Calculated properties

the Al2GaCu8 (100) surface (P-1) (film thickness 3.5 Å) was studied in HSE06, where its density of states within about 0.2 eV of the Fermi level equals 0.284 states/eV per atom. Sn3IrLa (I4mm) was studied in r²SCAN, where its density of states within about 0.2 eV of the Fermi level equals 0.314 states/eV per atom. Sn2CuCo (P-6m2) was studied in PBEsol, where its density of states within about 0.2 eV of the Fermi level equals 0.727 states/eV per atom, its shear modulus (Hill average) equals 47.75 GPa, its Young's modulus (Hill average) equals 125.9 GPa, its elastic constant C11 equals 160.5 GPa, its elastic constant C12 equals 96.02 GPa and its elastic constant C13 equals 86.75 GPa. Within r²SCAN+SOC, Y4BiTe3 (I4/mmm) is found to have a density of states within about 0.2 eV of the Fermi level of 0.501 states/eV per atom. Within HSEsol, Ca5Ag4Zn (P4/mmm) is found to have a density of states within about 0.2 eV of the Fermi level of 0.626 states/eV per atom. the W3V4 (101) surface (I4/mmm) (film thickness 9.1 Å) was studied in HSE06, where its density of states within about 0.2 eV of the Fermi level equals 0.683 states/eV per atom. the NiRhP (100) surface (P4/nmm) (film thickness 8.7 Å) was studied in BEEF-vdW, where its density of states within about 0.2 eV of the Fermi level equals 0.483 states/eV per atom. the SnCoTi4 (101) surface (P4/mcc) (film thickness 8.0 Å) was studied in LDA, where its density of states within about 0.2 eV of the Fermi level equals 1.386 states/eV per atom. Ir5Fe (Cm) was studied in r²SCAN, where its density of states within about 0.2 eV of the Fermi level equals 0.967 states/eV per atom, its spin polarisation near the Fermi level equals 12.36 % and its largest spin moment on one atom equals 3.261 μB. Pt2SnBi (Pmmn) was studied in r²SCAN, where its density of states within about 0.2 eV of the Fermi level equals 0.418 states/eV per atom. the Ni2Co3Fe2 (100) surface (C2/m) (film thickness 11.5 Å) was studied in r²SCAN, where its density of states within about 0.2 eV of the Fermi level equals 0.702 states/eV per atom, its spin polarisation near the Fermi level equals -56.72 % and its largest spin moment on one atom equals 3.231 μB. the Cu4PtCo (10-10) surface (P-3m1) (film thickness 4.5 Å) was studied in LDA, where its density of states within about 0.2 eV of the Fermi level equals 0.794 states/eV per atom, its spin polarisation near the Fermi level equals -47.04 % and its largest spin moment on one atom equals 1.662 μB. Within LDA, the (10-11) surface of HgBi2 (P-3m1) (9.4 Å film) is found to have a density of states within about 0.2 eV of the Fermi level of 0.355 states/eV per atom. Within HISS, the Nb10Ti (001) surface (C2/m) (film thickness 18.5 Å) is found to have a density of states within about 0.2 eV of the Fermi level of 1.071 states/eV per atom. the L10 RhV (110) surface (film thickness 15.3 Å) was studied in HISS, where its density of states within about 0.2 eV of the Fermi level equals 0.690 states/eV per atom. Within HSE06, the (110) surface of Mg8Bi (I4/mmm) (13.7 Å film) is found to have a density of states within about 0.2 eV of the Fermi level of 0.441 states/eV per atom. Within r²SCAN, the Ga2CuPtCa (100) surface (I-4m2) (film thickness 8.2 Å) is found to have a density of states within about 0.2 eV of the Fermi level of 0.385 states/eV per atom. the Al4Cu2Co (100) surface (C2/m) (film thickness 12.5 Å) was studied in PBEsol, where its density of states within about 0.2 eV of the Fermi level equals 0.523 states/eV per atom. Within HSE06, the Mo4Ti (0001) surface (R-3m) (film thickness 18.1 Å) is found to have a density of states within about 0.2 eV of the Fermi level of 0.482 states/eV per atom. Within PBEsol, the Co4Fe2CGe2 (101) surface (I4/mmm) (film thickness 12.4 Å) (remark: doubtful) is found to have a density of states within about 0.2 eV of the Fermi level of 0.939 states/eV per atom, a spin polarisation near the Fermi level of -16.90 % and a largest spin moment on one atom of 2.057 μB. The (100) surface of LaCu2GaGe (P4/nmm) (6.3 Å film) was studied in PBEsol (remark: doubtful), where its density of states within about 0.2 eV of the Fermi level equals 0.655 states/eV per atom. Sc2Ag3 (I4/mmm) was studied in OFR2, where its density of states within about 0.2 eV of the Fermi level equals 0.646 states/eV per atom. the Ga2NbTa2 (100) surface (P4/mbm) (film thickness 10.3 Å) was studied in LDA, where its density of states within about 0.2 eV of the Fermi level equals 0.710 states/eV per atom. the ZnCu6Pt5 (001) surface (Immm) (film thickness 11.4 Å) was studied in r²SCAN+D3(BJ)+SOC, where its density of states within about 0.2 eV of the Fermi level equals 0.568 states/eV per atom. A slab model of the (001) surface of WZrSi (approximately 8 Å thick, indexed in the ordered unit cell, with Ti on the outermost Zr sites) was studied in MS1, where its density of states within about 0.2 eV of the Fermi level equals 0.642 states/eV per atom. the Zr4AsN2S (11-20) surface (P-6m2) (film thickness 6.8 Å) was studied in HSE06, where its density of states within about 0.2 eV of the Fermi level equals 0.355 states/eV per atom. Within r²SCAN, the ScCaSe2 (110) surface (P4/mmm) (film thickness 5.6 Å) is found to have a density of states within about 0.2 eV of the Fermi level of 0.493 states/eV per atom. the Eu (0001) surface (P6_3/mmc) (film thickness 12.2 Å) was studied in PBEsol (remark: doubtful), where its density of states within about 0.2 eV of the Fermi level equals 2.013 states/eV per atom. FeSi-type GaPd was studied in r²SCAN, where its density of states within about 0.2 eV of the Fermi level equals 0.260 states/eV per atom. The (100) surface of Y3GeTe2 (Immm) (4.2 Å film) was studied in LDA, where its density of states within about 0.2 eV of the Fermi level equals 0.638 states/eV per atom. Within v2-sregTM, MnP-type ZrTe (Pnma) is found to have a density of states within about 0.2 eV of the Fermi level of 0.423 states/eV per atom. PdHf2P2 (P6_3/mmc) was studied in PBEsol, where its density of states within about 0.2 eV of the Fermi level equals 0.161 states/eV per atom, its shear modulus (Hill average) equals 64.76 GPa, its Young's modulus (Hill average) equals 172.6 GPa, its elastic constant C11 equals 272.3 GPa, its elastic constant C12 equals 182.8 GPa and its elastic constant C13 equals 118.0 GPa.